Computed values

transition-state theory on r2SCAN+rVV10 predicts that TiBr4 adsorbed on a full inhibitor layer of (dimethylamino)trimethylsilane (bound by SiMe3(NMe2) + H* → SiC3H9* + C2H7N; 0.7 per nm²) on methylated amorphous SiO2 with 2.8 Si-CH3/nm² and 1.4 OH/nm² (model of SiOCH) (lateral cell area 1.45 nm², under 10 Pa of gas) (remark: not checked against measurements; one patch of a glass that a learned potential made; the slab may have a lower form; with estimated vibrations) has a log10 of the equilibrium site occupancy (fraction of sites) by the intact molecule at 400 °C, neglecting reactions of -10.1.

transition-state theory on optB88-vdW//r2SCAN+rVV10 predicts that (dimethylamino)trimethylsilane adsorbed on H/Ru(0001) (θ = 1 ML, fcc hollows) (lateral cell area 1.01 nm², under 10 Pa of gas) (remark: not checked against measurements; another reaction may be faster) has a log10 of the equilibrium site occupancy (fraction of sites) by the intact molecule at 250 °C, neglecting reactions of -6.0.

transition-state theory on rev-vdW-DF2//r2SCAN+rVV10 gives HfCl4 adsorbed on a full inhibitor layer of butylamine (bound by BuNH2 → C4H11N*; 1.7 per nm²), less one molecule per cell, on NH2/NH-terminated amorphous Si3N4 (4.3 NH2/nm², 4.3 NH/nm²) (lateral cell area 1.16 nm², under 10 Pa of gas) (remark: not checked against measurements; one patch of a glass that a learned potential made; the slab has a lower form; with estimated vibrations) a log10 of the equilibrium site occupancy (fraction of sites) by the intact molecule at 250 °C, neglecting reactions of 0.0.

transition-state theory on rev-vdW-DF2//r2SCAN+rVV10 predicts that methanethiol adsorbed on pristine W(110) (lateral cell area 1.13 nm², under 10 Pa of gas) (remark: this method missed its lab check on desorption) has a log10 of the equilibrium site occupancy (fraction of sites) by the intact molecule at 250 °C, neglecting reactions of 0.0.

transition-state theory on r2SCAN+rVV10 predicts that tetrakis(tert-butoxo)hafnium adsorbed on a full inhibitor layer of aniline (bound by aniline + OH* → C6H6N* + H2O; 4.2 per nm²) on amorphous HfO2 surface bearing 6.7 OH groups per nm² (lateral cell area 1.19 nm², under 10 Pa of gas) (remark: not checked against measurements; crowded by its periodic images; one patch of a glass that a learned potential made; with estimated vibrations) has a log10 of the equilibrium site occupancy (fraction of sites) by the intact molecule at 250 °C, neglecting reactions of -8.0.

transition-state theory on r2SCAN+rVV10 predicts that Mo(CO)6 adsorbed on a full inhibitor layer of HCOOH (bound by HCOOH + OH* → CHO2* + H2O; 4.5 per nm²), less one molecule per cell, on amorphous Al2O3 surface bearing 7.2 OH groups per nm² (lateral cell area 1.11 nm², under 10 Pa of gas) (remark: not checked against measurements; one patch of a glass that a learned potential made; the slab has a lower form; with estimated vibrations) has a log10 of the equilibrium site occupancy (fraction of sites) by the intact molecule at 250 °C, neglecting reactions of -6.8.